aqueous-phase [CrF2(H2O)4]+, spin-3/2 octahedral complex; ωB97M-V/SMD//B3LYP-D4 with no outer waters; Cr–F Wiberg bond index: 0.49; Wiberg index of the chromium–water bond: 0.32